Simulation summary

GaInAg4 (C2/m) | r2SCAN | mean Bader charge (Ag): -0.13 e | mean Bader charge (In): 0.36 e | mean Bader charge (Ga): 0.16 e
FePO4 (Cmcm) | r2SCAN+U | mean Bader charge (Fe): 2.04 e | mean Bader charge (P): 3.89 e | mean Bader charge (O): -1.48 e
InRhBa (P21/c) | r2SCAN | mean Bader charge (Ba): 1.20 e | mean Bader charge (Rh): -1.09 e | mean Bader charge (In): -0.11 e
Tl5NaI6 (C2/m) | r2SCAN+rVV10 | mean Bader charge (Na): 0.87 e | mean Bader charge (Tl): 0.59 e | mean Bader charge (I): -0.63 e
Bi2AuPd3Sb6 (R-3) | r2SCAN | mean Bader charge (Pd): -0.53 e | mean Bader charge (Au): -0.67 e | mean Bader charge (Bi): 0.33 e | mean Bader charge (Sb): 0.27 e
Au2Ag3Sr8 (Cmmm) | r2SCAN | mean Bader charge (Sr): 1.20 e | mean Bader charge (Ag): -1.71 e | mean Bader charge (Au): -2.23 e
DyCuOSe (P4/nmm) | r2SCAN | mean Bader charge (Dy): 2.10 e | mean Bader charge (Cu): 0.35 e | mean Bader charge (O): -1.39 e | mean Bader charge (Se): -1.07 e
RhBa4O (P2/m) | r2SCAN+rVV10 | mean Bader charge (Ba): 0.81 e | mean Bader charge (Rh): -1.79 e | mean Bader charge (O): -1.47 e
AgCuCoLa2 (P21/m) | r2SCAN | mean Bader charge (La): 1.20 e | mean Bader charge (Co): -0.87 e | mean Bader charge (Cu): -0.63 e | mean Bader charge (Ag): -0.90 e
RuSmSi (P4/nmm) | r2SCAN | mean Bader charge (Sm): 1.39 e | mean Bader charge (Ru): -1.03 e | mean Bader charge (Si): -0.36 e
AlAgLa2S5 (Cmc21) | r2SCAN | mean Bader charge (Ag): 0.44 e | mean Bader charge (La): 1.93 e | mean Bader charge (Al): 2.33 e | mean Bader charge (S): -1.33 e
Al3Au5Ca2 (Cmc21) | r2SCAN | mean Bader charge (Ca): 1.41 e | mean Bader charge (Au): -1.51 e | mean Bader charge (Al): 1.58 e
GaPt2Ca5 (I4/mcm) | r2SCAN | mean Bader charge (Ca): 1.29 e | mean Bader charge (Pt): -1.95 e | mean Bader charge (Ga): -2.56 e
Ga3FeBa (Pm-3m) | r2SCAN | mean Bader charge (Ba): 1.07 e | mean Bader charge (Fe): -0.33 e | mean Bader charge (Ga): -0.24 e
TiZrAsP (P63mc) | r2SCAN | mean Bader charge (Zr): 1.67 e | mean Bader charge (Ti): 1.49 e | mean Bader charge (As): -1.39 e | mean Bader charge (P): -1.77 e
Mn3VZr2 (P63/mmc) | r2SCAN | mean Bader charge (Zr): 1.12 e | mean Bader charge (V): 0.04 e | mean Bader charge (Mn): -0.76 e
Sn3Zn3Y2 (Pmmm) | r2SCAN | mean Bader charge (Y): 1.50 e | mean Bader charge (Zn): -0.33 e | mean Bader charge (Sn): -0.67 e
As5Te7I (Cm) | r2SCAN+rVV10 | mean Bader charge (As): 0.18 e | mean Bader charge (Te): -0.10 e | mean Bader charge (I): -0.20 e
Ag2BaSe2 (I41/amd) | r2SCAN+rVV10 | mean Bader charge (Ag): 0.21 e | mean Bader charge (Ba): 1.46 e | mean Bader charge (Se): -0.94 e
Ru2Te3Se (Pm) | r2SCAN+rVV10 | mean Bader charge (Ru): 0.08 e | mean Bader charge (Te): 0.06 e | mean Bader charge (Se): -0.34 e
Zn(HSeO3)2 (P21/c) | r2SCAN | mean Bader charge (Zn): 1.45 e | mean Bader charge (H): 0.65 e | mean Bader charge (Se): 2.10 e | mean Bader charge (O): -1.16 e
K3InF6 (P21/c) | r2SCAN | mean Bader charge (K): 0.90 e | mean Bader charge (In): 2.17 e | mean Bader charge (F): -0.81 e
Sn4OS3 (Pmn21) | r2SCAN+rVV10 | mean Bader charge (Sn): 1.08 e | mean Bader charge (O): -1.31 e | mean Bader charge (S): -1.01 e
C4H10BrNO (P21/c) | r2SCAN+rVV10 | mean Bader charge (C): 0.39 e | mean Bader charge (H): 0.14 e | mean Bader charge (O): -1.12 e | mean Bader charge (N): -1.12 e | mean Bader charge (Br): -0.75 e